DFT results

compound; space group; system; theory; remark; substitution energy [eV]
Sc3VRu4; R-3m; W substituting for V, 1 in 4; BEEF-vdW; doubtful: it includes the strain energy of another functional's geometry; 0.05
Fe2PtPdSi2; P4mm; Cr substituting for Fe, 1 in 8; HSE06 hybrid DFT; doubtful: the cell isn't fully relaxed; 0.05
ordered In0.875Ga0.125P; Cm; Ge substituting for P (site 5 of 8), 1 in 16; DFT (PBEsol); -; 1.32
AgInS2; Pmn2_1; As substituting for S (next to 1 Ag and 3 In), 1 in 16; r2SCAN meta-GGA; -; 0.72
ScCu2Al; Fm-3m; Ti substituting for Sc, 1 in 8; N12; doubtful: it includes the strain energy of another functional's geometry; 0.37
SnSi6C2Ge5; R3m; Ga substituting for Si (site 5 of 6), 1 in 18; mBEEF; doubtful: it includes the strain energy of another functional's geometry; 0.49
SiO2; I-42d; Mg substituting for Si, 1 in 16; SevenNet-0 (machine-learned potential); -; 6.27
Cs2NaBiCl6; Fm-3m; I substituting for Cl, 1 in 18; DFT (PBEsol); -; 0.89
Ta2NbSi2; P4/mbm; Sc substituting for Nb, 1 in 6; TPSS; doubtful: it includes the strain energy of another functional's geometry; -0.28
ordered Ge0.75Si0.25C; Pm; Sn substituting for Si, 1 in 4; DFT (PBEsol); -; 0.87
Rh2Pd; P-3m1; Ag substituting for Pd, 1 in 9; MACE-MPA-0 (machine-learned potential); -; 0.41
orthorhombic La2CuO4; -; Te substituting for Cu, 1 in 4; DFT (PBEsol); -; 2.31
SrScAgTe3; P21/m; Mg substituting for Ag, 1 in 4; HSE06 hybrid DFT; -; -0.24
Ca2TiNi3As4; C222; Sn substituting for As (site 2 of 3), 1 in 12; SevenNet-l3i5 (machine-learned potential); -; 0.65
Ir7Al; Fm-3m; Hg substituting for Al, 1 in 4; mBEEF; doubtful: it includes the strain energy of another functional's geometry; 4.54
HfPt6Cu; P4/mmm; Mn substituting for Cu, 1 in 4; r2SCAN meta-GGA; -; -1.49
MgTiNi4; F-43m; Au substituting for Ni, 1 in 16; HSE06 hybrid DFT; -; 0.37
TaNbMoCr; F-43m; W substituting for Mo, 1 in 8; DFT (PBEsol); -; 0.20
Ge2SbS3; P-1; Te substituting for Sb, 1 in 6; DFT-LDA; doubtful: it includes the strain energy of another functional's geometry; 0.48
A15 Mo3Si; Pm-3n; Sr substituting for Mo, 1 in 24; DFT (PBEsol); -; 4.75
In3Ga2AlSb6; Pm; As substituting for Sb (next to 1 Ga and 3 In), 1 in 12; r2SCAN meta-GGA; -; -0.29
Mg3Cd2Zn3O8; Pm; Li substituting for Zn (site 3 of 3), 1 in 6; r2SCAN+SOC; doubtful: it includes the strain energy of another functional's geometry; 1.39
La3TiPd12; P4/mmm; Sr substituting for La (site 1 of 2), 1 in 6; DFT (PBEsol); -; 1.67
LaPt2B2C; I4/mmm; N substituting for C, 1 in 5; SOGGA; doubtful: it includes the strain energy of another functional's geometry; -2.13